Calculated properties

Task: estimate the optB86b-vdW result for V5Rh4Pd (P4/mmm).
Answer: N(E) within ~0.4 eV of EF 1.084 states/eV per atom

Task: estimate the r2SCAN meta-GGA result for the Sr_Ba defect in tetragonal Ba4NZn4 (#139) (1 in every 16 substituted).
Answer: N(E) within ~0.4 eV of EF 0.684 states/eV per atom

Q: What does TM give for hexagonal Pt2SrZn3 (#191)?
A: The N(E) within ~0.4 eV of EF is 0.377 states/eV per atom.

Q: What does r2SCAN meta-GGA give for orthorhombic Au5Rh3Ti (#44)?
A: The N(E) within ~0.4 eV of EF is 0.722 states/eV per atom.

Task: estimate the HSE06 hybrid DFT result for the V_Hf^× defect (next to 8 Hf and 4 In) in tetragonal AlHf6In (#123) (simulation box of 32 atoms).
Answer: N(E) within ~0.4 eV of EF 0.726 states/eV per atom

Task: estimate the rVV10 result for monoclinic HfS2Se2V (#8).
Answer: N(E) within ~0.4 eV of EF 0.518 states/eV per atom, spin polarization near the Fermi level 74.25 % and largest single-site spin moment (m_max) 1.159 μ_B

Task: estimate the vdW-DF2 result for Zn substituting for Co in Sc4IrCo2 (R-3m) (1 in 8).
Answer: N(E) within ~0.4 eV of EF 0.633 states/eV per atom

Q: What does GGA-PBEsol give for the Au_Ni defect (site 4 of 4) in tetragonal Ni9SbSn2 (#123) (1 in every 36 substituted)?
A: The N(E) within ~0.4 eV of EF is 0.606 states/eV per atom.

Q: What does HISS give for the In_Au^× defect (site 2 of 2) in orthorhombic Au4In2Pd (#65) (simulation box of 28 atoms)?
A: The N(E) within ~0.4 eV of EF is 0.292 states/eV per atom.

Q: What does vdW-DF-C09 give for cubic Ca8N4P (#216)?
A: The N(E) within ~0.4 eV of EF is 0.197 states/eV per atom.

Task: estimate the r2SCAN+rVV10 result for Mn substituting for Mo (next to 6 Al and 8 Mo) in Mo4Al3 (I4/mmm) (1 in 20).
Answer: N(E) within ~0.4 eV of EF 0.507 states/eV per atom

Q: What does HSE06 hybrid DFT give for the V_Cu^× defect in orthorhombic Cu2HgSe2SnTe2 (#42) (simulation box of 32 atoms)?
A: The N(E) within ~0.4 eV of EF is 0.273 states/eV per atom.

Q: What does GGA-PBEsol give for the Sb_Bi defect in hexagonal Bi2FeGd6 (#189) (1 in every 6 substituted) (remark: doubtful)?
A: The N(E) within ~0.4 eV of EF is 2.173 states/eV per atom, the spin polarization near the Fermi level is -49.49 %, the cell spin magnetic moment is 131.7 μ_B and the largest single-site spin moment (m_max) is 7.311 μ_B.

Q: What does r2SCAN meta-GGA give for the C_i^× defect in tetragonal InPdTi2 (#123) (simulation box of 32 atoms) (remark: doubtful: the average over energy may be far from the value at the Fermi level itself, and can even change the other way)?
A: The N(E) within ~0.4 eV of EF is 1.030 states/eV per atom.

Q: What does mBEEF give for B substituting for O (site 2 of 2) in Ba2Ir3O9 (I23) (1 in 18)?
A: The N(E) within ~0.4 eV of EF is 0.523 states/eV per atom.

Task: estimate the GGA-PBEsol result for the Si_Ge defect in cubic Ge3Pu (#221) (8.33% Si doping) (remark: not the ground state).
Answer: N(E) within ~0.4 eV of EF 1.466 states/eV per atom, spin polarization near the Fermi level 61.66 %, cell spin magnetic moment 19.46 μ_B and largest single-site spin moment (m_max) 4.566 μ_B